zinc-blende cadmium monosulfide, pressurized to 8 GPa / PBE / optical birefringence (extraordinary minus ordinary) 0.000; vs measured: CdS (P63mc) at ambient pressure: size of the birefringence = 0.023 (cadmium yellow pigment)
Li2HfN2 in P-3m1 / PBE (remark: doubtful) / optical birefringence (extraordinary minus ordinary) -0.539
tetragonal lutetium oxide chloride in P4/nmm / PBE (remark: doubtful) / optical birefringence (extraordinary minus ordinary) -0.223
zinc-blende ZnO / PBE / optical birefringence (extraordinary minus ordinary) 0.000; vs measured: ZnO (zincite, P63mc): size of the birefringence = 0.016 (at 589 nm, uniaxial positive)
CdCl2 in P-3m1 / PBE+D3(BJ) (remark: doubtful) / optical birefringence (extraordinary minus ordinary) -0.177
trigonal MgB2Cl8 in P-3m1 / PBE+D3(BJ) (remark: doubtful) / optical birefringence (extraordinary minus ordinary) -0.048
cadmium(II) telluride / PBE+D3 / optical birefringence (extraordinary minus ordinary) 0.000
cubic sodium tetraselenoantimonate / PBEsol / optical birefringence (extraordinary minus ordinary) 0.000
hexagonal LaTeCl in P63mc / PBE+D3(BJ) (remark: doubtful) / optical birefringence (extraordinary minus ordinary) 0.068
B1 lead monotelluride / LDA / optical birefringence (extraordinary minus ordinary) 0.000
cubic potassium trifluorostannate(II) in Pm-3m / PBEsol / optical birefringence (extraordinary minus ordinary) 0.000
cubic RbSnF3 in Pm-3m / PBEsol / optical birefringence (extraordinary minus ordinary) 0.000
cubic baria in Fm-3m, at the lattice parameters of SrO / PBE / optical birefringence (extraordinary minus ordinary) 0.000
4H diamond (carbon) in P63/mmc, uniaxial [0001] strain of +0.8% / PBEsol (remark: doubtful) / optical birefringence (extraordinary minus ordinary) 0.066; vs measured: unstrained C (graphite, P63/mmc): size of the birefringence = 0.5 (single crystal)
rhombohedral yttrium monoaluminate in R-3c, +3% (0001) biaxial strain / PBE (remark: doubtful) / optical birefringence (extraordinary minus ordinary) -0.064; vs measured: unstrained YAlO3 (Pnma): size of the birefringence = 0.017 (single crystal, at 589 nm)